First-principles data

According to r²SCAN+rVV10, the Fe interstitial ($\mathrm{Fe_{i}}$) in 2H-WSe$_{2}$ [P6$_{3}$/mmc, hexagonal] has a nearest-neighbour Fe–Se distance, charge state +1 of 2.28 Å and a nearest-neighbour Fe–Se distance, charge state -1 of 2.22 Å.